First-principles data

crystal  symmetry  theory  magnetic moment per atom [μB/atom]
KCaSiB7  Pmc21  DFT (r2SCAN)  0.00
Cu3Fe5S8  Pmc21  DFT (r2SCAN)  0.00
TlTaCl6  R-3  DFT (PBE)  0.00
Cs2PdSb2  Cmcm  DFT (PBE)  0.00
CsTaN2Br6  R3m  r2SCAN+rVV10  0.00
CsNbCl6  Fm-3m  DFT (PBE)  0.00
U3TaN4  I4/mmm  DFT (r2SCAN)  0.56
gaspéite (NiCO3)  -  DFT (PBE)  0.00